Simulation summary

| crystal | symmetry | system | theory | remark | result | measured |
|---|---|---|---|---|---|---|
| monoclinic ordered W0.25Mo0.75S0.75Te1.25 | Cm | [010]–[001] shear strain: +3.6% | r²SCAN+rVV10 | - | average nearest-neighbor distance ⟨d_NN⟩ 2.525 Å; shortest W nearest-neighbour distance 2.381 Å; maximum first-shell bond length around tungsten 2.381 Å | - |
| tetragonal In1 N4 Sc2 Y1 | I-4m2 | (001) in-plane biaxial strain of +0.75% | optB88-vdW | - | average volume per atom 12.9 A^3/atom | - |
| hexagonal Al6 Cu1 Ni1 | P-6m2 | - | PET-OMat-S (machine-learned potential) | - | average volume per atom 15.2 A^3/atom | - |
| trigonal ordered Ba0.5Sr0.5In2Sb2 | P-3m1 | - | PET-OMat-S (machine-learned potential) | - | E_f -0.48 eV/atom | - |
| trigonal Ag1 Au1 Pd6 Sn4 | P-3m1 | - | LDA | doubtful | density of states within about 0.4 eV of the Fermi energy 0.382 states/eV per atom | - |
| trigonal Co10 Fe3 Pt1 | P3m1 | (0001) in-plane biaxial strain of -1% | GGA-PBEsol | - | strain perpendicular to the (0001) plane 0.589 % | - |
| Mn3PtAu2Sb3 | P3m1 | on the lattice of Mn3PtNi2Sb3 | GGA-PBEsol | - | net magnetization 1.43 μ_B/atom | - |
| 211 MAX phase Nb2AlC | - | (11-20) in-plane biaxial strain of -2% | MACE-MPA-0 (machine-learned potential) | - | average volume per atom 14.4 A^3/atom | - |
| trigonal elemental selenium (Se) | P3121 | - | r²SCAN+rVV10 | - | B_0 21 GPa | bulk modulus = 9.1 GPa (hexagonal, 298 K) |
| GaAl2As3 | P3m1 | - | GW (G₀W₀@PBE) | - | theoretical band-gap energy 1.45 eV | - |
| orthorhombic Al1 Ni1 Sc1 | Amm2 | - | GGA-PBE | - | average volume per atom 15.6 A^3/atom | - |
| tetragonal Al2 Lu1 O6 Sc1 | I-42m | - | r²SCAN | - | m_e* 1.19 m_e | - |
| monoclinic La2 Lu1 O6 Y1 | Pm | - | vdW-DF-cx | - | theoretical E_g (direct) 4.115 eV | - |
| cubic Al1 Ta1 | Pm-3m | - | LDA | - | density of states within about 0.2 eV of the Fermi energy 0.949 states/eV per atom; average electron speed at the Fermi level 4.424 10⁵ m/s; E − E(CuPt-type) 149.6 meV/atom | - |
| monoclinic ordered Ge0.5Si0.5O2 | P21/c | +0.5% axial strain in the [100] direction | HSE06@PBE | - | theoretical E_g (direct) 4.686 eV | - |
| orthorhombic Cr4 O5 | Cmcm | - | GGA-PBEsol | doubtful: the average over energy may be far from the value at the Fermi level itself, and can even change the other way | density of states within about 0.4 eV of the Fermi energy 0.335 states/eV per atom; spin polarization near E_F 58.19 % | - |